Computed values

scalar-relativistic r2SCAN run on isolated Ar⁰–Sc⁰ atom pair, lowest state found, V(r)/(Z_1Z_2e²/4πε_0r) (remark: not checked against measurements) finished: screening function χ at an internuclear separation of 0.2 Å = 0.271, screening function χ at an internuclear separation of 0.25 Å = 0.219, screening function χ at an internuclear separation of 0.3 Å = 0.174, screening function χ at an internuclear separation of 0.35 Å = 0.139, screening function χ at an internuclear separation of 0.4 Å = 0.113, screening function χ at an internuclear separation of 0.45 Å = 0.0935
scalar-relativistic r2SCAN run on isolated N⁰–Rb⁰ atom pair, lowest state found, V(r)/(Z_1Z_2e²/4πε_0r) (remark: not checked against measurements) finished: screening function χ at an internuclear separation of 0.45 Å = 0.0922, screening function χ at an internuclear separation of 0.5 Å = 0.0761, screening function χ at an internuclear separation of 0.6 Å = 0.0536, screening function χ at an internuclear separation of 0.7 Å = 0.0380, screening function χ at an internuclear separation of 0.8 Å = 0.0261, screening function χ at an internuclear separation of 0.9 Å = 0.0175
scalar-relativistic r2SCAN run on isolated O⁰–Kr⁰ atom pair, lowest state found, V(r)/(Z_1Z_2e²/4πε_0r) (remark: not checked against measurements) finished: screening function χ at an internuclear separation of 2.8 Å = -6.29e-06
scalar-relativistic r2SCAN run on isolated Kr⁰–Ir⁰ atom pair, lowest state found, V(r)/(Z_1Z_2e²/4πε_0r) (remark: not checked against measurements; lacks spin-orbit coupling, which matters here) finished: screening function χ at an internuclear separation of 1.1 Å = 0.00393, screening function χ at an internuclear separation of 1.2 Å = 0.00272, screening function χ at an internuclear separation of 1.3 Å = 0.00189, screening function χ at an internuclear separation of 1.4 Å = 0.00130, screening function χ at an internuclear separation of 1.5 Å = 0.000896, screening function χ at an internuclear separation of 1.6 Å = 0.000610
scalar-relativistic r2SCAN run on isolated Cs⁰–Re⁰ atom pair, lowest state found, V(r)/(Z_1Z_2e²/4πε_0r) (remark: not checked against measurements) finished: screening function χ at an internuclear separation of 0.9 Å = 0.00773, screening function χ at an internuclear separation of 1 Å = 0.00547, screening function χ at an internuclear separation of 1.1 Å = 0.00389
scalar-relativistic r2SCAN run on an isolated pair of neutral Br and Zr atoms, lowest electronic state found, the interaction energy over the bare nuclei's repulsion (remark: not checked against measurements) finished: screening function χ at an internuclear separation of 0.3 Å = 0.132, screening function χ at an internuclear separation of 0.35 Å = 0.103, screening function χ at an internuclear separation of 0.4 Å = 0.0818, screening function χ at an internuclear separation of 0.45 Å = 0.0667, screening function χ at an internuclear separation of 0.5 Å = 0.0545, screening function χ at an internuclear separation of 0.6 Å = 0.0348
scalar-relativistic r2SCAN run on isolated Mn⁰–Zn⁰ atom pair, lowest state found, V(r)/(Z_1Z_2e²/4πε_0r) (remark: not checked against measurements) finished: screening function χ at an internuclear separation of 0.25 Å = 0.186, screening function χ at an internuclear separation of 0.3 Å = 0.144, screening function χ at an internuclear separation of 0.35 Å = 0.115, screening function χ at an internuclear separation of 0.4 Å = 0.0924, screening function χ at an internuclear separation of 0.45 Å = 0.0715, screening function χ at an internuclear separation of 0.5 Å = 0.0557
scalar-relativistic r2SCAN run on isolated C⁰–Ir⁰ atom pair, lowest state found, V(r)/(Z_1Z_2e²/4πε_0r) (remark: not checked against measurements; lacks spin-orbit coupling, which matters here) finished: screening function χ at an internuclear separation of 0.8 Å = 0.0148, screening function χ at an internuclear separation of 0.9 Å = 0.00907, screening function χ at an internuclear separation of 1 Å = 0.00527, screening function χ at an internuclear separation of 1.1 Å = 0.00271, screening function χ at an internuclear separation of 1.2 Å = 0.000971, screening function χ at an internuclear separation of 1.3 Å = -0.000203
scalar-relativistic r2SCAN run on isolated In⁰–Ba⁰ atom pair, lowest state found, V(r)/(Z_1Z_2e²/4πε_0r) (remark: not checked against measurements) finished: screening function χ at an internuclear separation of 2.4 Å = 6.65e-05, screening function χ at an internuclear separation of 2.6 Å = -1.59e-05, screening function χ at an internuclear separation of 2.8 Å = -6.5e-05
scalar-relativistic r2SCAN run on isolated Ti⁰–Pd⁰ atom pair, lowest state found, V(r)/(Z_1Z_2e²/4πε_0r) (remark: not checked against measurements; r2SCAN's free Ti atom has a configuration that isn't the lowest in CCSD(T)) finished: screening function χ at an internuclear separation of 0.9 Å = 0.0113, screening function χ at an internuclear separation of 1 Å = 0.00765, screening function χ at an internuclear separation of 1.1 Å = 0.00516, screening function χ at an internuclear separation of 1.2 Å = 0.00339, screening function χ at an internuclear separation of 1.3 Å = 0.00214, screening function χ at an internuclear separation of 1.4 Å = 0.00127
scalar-relativistic r2SCAN run on an isolated pair of neutral He and Ca atoms, lowest electronic state found, the interaction energy over the bare nuclei's repulsion (remark: not checked against measurements) finished: screening function χ at an internuclear separation of 1.2 Å = 0.0182, screening function χ at an internuclear separation of 1.3 Å = 0.0136, screening function χ at an internuclear separation of 1.4 Å = 0.0101, screening function χ at an internuclear separation of 1.5 Å = 0.00757, screening function χ at an internuclear separation of 1.6 Å = 0.00574, screening function χ at an internuclear separation of 1.8 Å = 0.00357
scalar-relativistic r2SCAN run on an isolated pair of neutral Ag and Sn atoms, lowest electronic state found, the interaction energy over the bare nuclei's repulsion (remark: not checked against measurements) finished: screening function χ at an internuclear separation of 0.8 Å = 0.0155, screening function χ at an internuclear separation of 0.9 Å = 0.0109, screening function χ at an internuclear separation of 1 Å = 0.00787, screening function χ at an internuclear separation of 1.1 Å = 0.00567, screening function χ at an internuclear separation of 1.2 Å = 0.00400, screening function χ at an internuclear separation of 1.3 Å = 0.00276
scalar-relativistic r2SCAN run on an isolated pair of neutral Cd and Hg atoms, lowest electronic state found, the interaction energy over the bare nuclei's repulsion (remark: not checked against measurements) finished: screening function χ at an internuclear separation of 0.9 Å = 0.00820, screening function χ at an internuclear separation of 1 Å = 0.00584, screening function χ at an internuclear separation of 1.1 Å = 0.00418, screening function χ at an internuclear separation of 1.2 Å = 0.00301, screening function χ at an internuclear separation of 1.3 Å = 0.00218, screening function χ at an internuclear separation of 1.4 Å = 0.00156
scalar-relativistic r2SCAN run on isolated F⁰–Mg⁰ atom pair, lowest state found, V(r)/(Z_1Z_2e²/4πε_0r) (remark: not checked against measurements) finished: screening function χ at an internuclear separation of 0.1 Å = 0.528, screening function χ at an internuclear separation of 0.15 Å = 0.411, screening function χ at an internuclear separation of 0.2 Å = 0.332, screening function χ at an internuclear separation of 0.25 Å = 0.269, screening function χ at an internuclear separation of 0.3 Å = 0.217, screening function χ at an internuclear separation of 0.35 Å = 0.173
scalar-relativistic r2SCAN run on an isolated pair of neutral Cs and Bi atoms, lowest electronic state found, the interaction energy over the bare nuclei's repulsion (remark: not checked against measurements) finished: screening function χ at an internuclear separation of 0.9 Å = 0.00863, screening function χ at an internuclear separation of 1 Å = 0.00617, screening function χ at an internuclear separation of 1.1 Å = 0.00446
scalar-relativistic r2SCAN run on isolated S⁰–Ta⁰ atom pair, lowest state found, V(r)/(Z_1Z_2e²/4πε_0r) (remark: not checked against measurements; lacks spin-orbit coupling, which matters here) finished: screening function χ at an internuclear separation of 1.5 Å = 0.000758, screening function χ at an internuclear separation of 1.6 Å = 0.000248, screening function χ at an internuclear separation of 1.8 Å = -0.000392, screening function χ at an internuclear separation of 2 Å = -0.000684